Within harmonic transition-state theory on r2SCAN+rVV10//rev-vdW-DF2, the elementary step CHCCHCHO* + * → CHCHCCH* + O* on Rh(100) (remark: the same calculation in rev-vdW-DF2 missed its lab check on barriers) is found to have a base-10 logarithm of the forward reaction rate constant in s⁻¹ at 200 °C of 1.2, a base-10 logarithm of the forward reaction rate constant in s⁻¹ at 300 °C of 3.3, a base-10 logarithm of the forward reaction rate constant in s⁻¹ at 400 °C of 4.8 and a log10 of the site-normalized backward rate constant in s⁻¹ at unit coverages, 300 °C of 0.8. the reaction CH2CH2N(CH2)CH2* → CH2CH2NCH2* + CH2* on Al-terminated Ni2Al3(10-11) was studied in harmonic transition-state theory on r2SCAN+rVV10//rev-vdW-DF2 (remark: the same calculation in rev-vdW-DF2 missed its lab check on barriers), where its base-10 logarithm of the forward reaction rate constant in s⁻¹ at 200 °C equals -3.2, its base-10 logarithm of the forward reaction rate constant in s⁻¹ at 300 °C equals -0.1, its base-10 logarithm of the forward reaction rate constant in s⁻¹ at 400 °C equals 2.0 and its log10 of the site-normalized backward rate constant in s⁻¹ at unit coverages, 300 °C equals -6.7. Within harmonic transition-state theory on rev-vdW-DF2, the reaction Ru(Me-amd)2(CO)2* → Ru(Me-amd)(CO)2* + Me-amd* on Ru(0001) precovered with 12.6 Si per nm² (1.59 nm² cell, Me-amd: N,N'-dimethylacetamidinate) (remark: this method missed its lab check on clean surfaces' barriers; the surface itself rearranges; an adsorbed state may be short-lived; the layer has a lower arrangement that the search missed; the search may have missed a lower arrangement of the layer; the path may rise further; only an estimate, as no saddle converged; may be too fast, as any rise to the separated fragments isn't counted) is found to have a base-10 logarithm of the forward reaction rate constant in s⁻¹ at 200 °C of 12.4, a base-10 logarithm of the forward reaction rate constant in s⁻¹ at 300 °C of 12.4 and a base-10 logarithm of the forward reaction rate constant in s⁻¹ at 400 °C of 12.4. the reaction AlH2(Cp)* → AlH(Cp)* + H* on Al/Cu-terminated θ-CuAl2(101) was studied in harmonic transition-state theory on RPBE//rev-vdW-DF2 (remark: an earlier saddle may be higher), where its base-10 logarithm of the forward reaction rate constant in s⁻¹ at 200 °C equals 13.0, its base-10 logarithm of the forward reaction rate constant in s⁻¹ at 300 °C equals 13.1, its base-10 logarithm of the forward reaction rate constant in s⁻¹ at 400 °C equals 13.1, its log10 of the site-normalized backward rate constant in s⁻¹ at unit coverages, 300 °C equals 7.8 and its log10 of the reactive sticking coefficient at 300 °C equals -0.3.